DFT results

Compound	Symmetry	Functional	Remark	Result	experiment
chalcopyrite GaCuTe$_2$	I$\bar{4}$2d, tetragonal	r2SCAN+rVV10	-	ρ$_{calc}$ 6.00 g/cc; cohesive energy per atom 3.36 eV atom⁻¹	density = 5.99 g/cm³ (chalcopyrite), cohesive energy = 3.239 eV per atom (heat of atomization)
Zr$_3$GeSi (130)	Cmmm, orthorhombic	r2SCAN meta-GGA	-	surface energy σ 2.17 J/m^2	-
TiCu$_8$Ge$_7$O$_8$N$_8$	Cm, monoclinic	r2SCANh	-	calculated E$_g$ 2.16 eV	-
Pt$_7$Rh$_{16}$Ge	Cm, monoclinic	r2SCAN meta-GGA	-	net magnetization 0.00 μB per atom	-
C11b NbSi$_2$	-	r2SCAN meta-GGA	-	ρ$_{calc}$ 5.63 g/cc; energy relative to competing phases 116 meV/atom; cohesive energy per atom 5.68 eV atom⁻¹; D(E$_F$) 0.28 per eV per atom	NbSi2 (P6222): density = 5.7 g/cm³ (X-ray)
In$_3$ZnSr (112)	I4mm, tetragonal	r2SCAN meta-GGA	-	r2SCAN energy change on adsorption of NH$_3$ without dissociation -0.78 eV	-
Al$_7$ScN$_8$	Cm, monoclinic	GW (G₀W₀@r2SCAN)	-	calculated E$_g$ 5.95 eV	-
TaBi$_3$O$_7$ (110)	C222$_1$, orthorhombic	band alignment in G0W0 (on r2SCAN's bands)	about 0.5 eV more on a face of like energy	G₀W₀ ionization energy (IE) of the lowest-energy facet 5.85 eV; G0W0 electron affinity 2.31 eV	-